Computed values

1. cubic boron arsenide (space group F-43m), ruthenium-on-boron substitution: r2SCAN (remark: the spin is unsure) unpaired electrons (charge +1) 0.0, unpaired electrons (charge 0) 1, unpaired electrons (charge -1) 0.0, local moment on the Ru atom (charge 0, in its PAW sphere) 0.46 μB
2. ferroelectric lithium tantalate, interstitial chlorine: r2SCAN (remark: a lower state may be missing; the spin is unsure; the guest may have taken a host atom's site) unpaired electrons (charge +3) 0.0, unpaired electrons (charge +2) 1, unpaired electrons (charge +1) 0.0, local moment on the Cl atom (charge +2, in its PAW sphere) 0.38 μB
3. disilicon dinitride oxide (space group Cmc2_1), vanadium-on-silicon substitution: r2SCAN unpaired electrons (charge +1) 0.0, unpaired electrons (charge 0) 1, unpaired electrons (charge -1) 2, unpaired electrons (charge -2) 3, local moment on the V atom (charge 0, in its PAW sphere) 0.96 μB, local moment on the V atom (charge -1, in its PAW sphere) 1.80 μB
4. B-tantalum pentoxide, interstitial platinum: r2SCAN (remark: the spin is unsure; a lower state may be missing) unpaired electrons (charge +6) 2, unpaired electrons (charge +5) 1, unpaired electrons (charge +4) 0.0, unpaired electrons (charge +2) 0.0, unpaired electrons (charge 0) 0.0, local moment on the Pt atom (charge +6, in its PAW sphere) 0.47 μB
5. 4H-silicon carbide (space group P6_3mc), vanadium-on-silicon substitution, at the 2a Wyckoff position with 4 C nearest neighbours, average distance 1.88 Å: r2SCAN unpaired electrons (charge +1) 0.0, unpaired electrons (charge 0) 1, unpaired electrons (charge -1) 2, local moment on the V atom (charge 0, in its PAW sphere) 0.96 μB, local moment on the V atom (charge -1, in its PAW sphere) 1.77 μB
6. anatase titanium dioxide, lanthanum-on-titanium substitution: r2SCAN (remark: the spin is unsure) unpaired electrons (charge +3) 2, unpaired electrons (charge -1) 0.0, local moment on the La atom (charge +3, in its PAW sphere) -0.01 μB
7. tetragonal lead titanate (space group P4mm), cobalt-on-lead substitution: r2SCAN unpaired electrons (charge +1) 2, local moment on the Co atom (charge +1, in its PAW sphere) 1.77 μB
8. rutile magnesium fluoride (space group P4_2/mnm), interstitial chlorine: r2SCAN (remark: the spin is unsure; a lower state may be missing) unpaired electrons (charge +1) 0.0, unpaired electrons (charge -1) 0.0
9. cubic yttrium oxide, magnesium-on-yttrium substitution, 24d Wyckoff site with 6 oxygen neighbors, average site–O distance 2.28 Å: r2SCAN unpaired electrons (charge +1) 0.0, unpaired electrons (charge 0) 1, unpaired electrons (charge -1) 0.0
10. C (space group Fd-3m), Be on C's site: r2SCAN (remark: the spin is unsure) unpaired electrons (charge +1) 3, unpaired electrons (charge -1) 1, unpaired electrons (charge -2) 0.0, local moment on the Be atom (charge +1, in its PAW sphere) 0.38 μB, local moment on the Be atom (charge -1, in its PAW sphere) 0.12 μB
11. periclase (magnesium oxide), interstitial iron: r2SCAN (remark: a lower state may be missing) unpaired electrons (charge +3) 5, unpaired electrons (charge +2) 4, unpaired electrons (charge +1) 3, unpaired electrons (charge 0) 2, local moment on the Fe atom (charge +3, in its PAW sphere) 3.68 μB, local moment on the Fe atom (charge +2, in its PAW sphere) 3.28 μB
12. indium gallium zinc oxide (space group R3m), silver-on-indium substitution: r2SCAN (remark: the spin is unsure) unpaired electrons (charge +2) 0.0, unpaired electrons (charge +1) 1, unpaired electrons (charge 0) 2, unpaired electrons (charge -1) 1, unpaired electrons (charge -2) 0.0, local moment on the Ag atom (charge +1, in its PAW sphere) 0.29 μB
13. molybdenite (molybdenum disulfide) (space group P6_3/mmc), calcium-on-molybdenum substitution: r²SCAN+rVV10 (remark: the spin is unsure) unpaired electrons (charge 0) 2, local moment on the Ca atom (charge 0, in its PAW sphere) 0.04 μB
14. InAl7N8 (space group Cm), interstitial As, an ordered alloy: r2SCAN (remark: the spin is unsure; a lower state may be missing; the guest may have taken a host atom's site) unpaired electrons (charge +5) 0.0
15. alpha-quartz germanium dioxide, hafnium-on-germanium substitution: r2SCAN unpaired electrons (charge +3) 1, unpaired electrons (charge +2) 0.0, unpaired electrons (charge +1) 1, unpaired electrons (charge 0) 0.0
16. magnesium aluminate spinel (space group Fd-3m), arsenic-on-oxygen substitution: r2SCAN (remark: the spin is unsure) unpaired electrons (charge +2) 3, unpaired electrons (charge +1) 2, unpaired electrons (charge 0) 1, unpaired electrons (charge -1) 0.0, local moment on the As atom (charge +2, in its PAW sphere) 1.10 μB, local moment on the As atom (charge +1, in its PAW sphere) 0.74 μB
17. wurtzite gallium nitride, interstitial arsenic: r2SCAN (remark: the spin is unsure; a lower state may be missing) unpaired electrons (charge +3) 0.0, unpaired electrons (charge +1) 0.0, unpaired electrons (charge 0) 1, unpaired electrons (charge -1) 0.0, local moment on the As atom (charge 0, in its PAW sphere) 0.31 μB
18. wurtzite zinc oxide, phosphorus-on-oxygen substitution: r2SCAN unpaired electrons (charge +4) 1, unpaired electrons (charge 0) 1, unpaired electrons (charge -1) 0.0
19. α-germanium selenide, titanium-on-germanium substitution: r²SCAN+rVV10 (remark: the spin is unsure) unpaired electrons (charge +2) 0.0, unpaired electrons (charge +1) 1, unpaired electrons (charge 0) 2, unpaired electrons (charge -2) 2, local moment on the Ti atom (charge +1, in its PAW sphere) 0.95 μB, local moment on the Ti atom (charge 0, in its PAW sphere) 1.47 μB
20. 2H-tungsten disulfide (space group P6_3/mmc), potassium-on-tungsten substitution: r²SCAN+rVV10 (remark: the spin is unsure) unpaired electrons (charge 0) 1, local moment on the K atom (charge 0, in its PAW sphere) 0.01 μB
21. zinc-blende Ge0.5Si0.5 (space group F-43m), iridium-on-silicon substitution: r2SCAN (remark: the spin is unsure) unpaired electrons (charge +1) 0.0, unpaired electrons (charge 0) 1, unpaired electrons (charge -1) 0.0, local moment on the Ir atom (charge 0, in its PAW sphere) 0.29 μB
22. ordered Hf0.5Zr0.5O2 (space group P2_1), germanium-on-hafnium substitution, alloy with an ordered atomic arrangement: r2SCAN unpaired electrons (charge +2) 0.0, unpaired electrons (charge +1) 1, unpaired electrons (charge 0) 0.0, unpaired electrons (charge -2) 0.0
23. alpha-Ga2O3 (space group R-3c), Au on Ga's site: r2SCAN (remark: the spin is unsure) unpaired electrons (charge +2) 0.0, unpaired electrons (charge +1) 1, unpaired electrons (charge 0) 2, unpaired electrons (charge -1) 1, unpaired electrons (charge -2) 0.0, local moment on the Au atom (charge +1, in its PAW sphere) 0.39 μB
24. HfO2 (space group Pca21), K on Hf's site: r2SCAN unpaired electrons (charge -1) 0.0, unpaired electrons (charge -2) 1, unpaired electrons (charge -3) 0.0